BiSbS3 [Pnma]; r2SCAN+D4; volumetric mass density 5.67 g/cm³; formation energy with respect to competing phases 2 meV atom⁻¹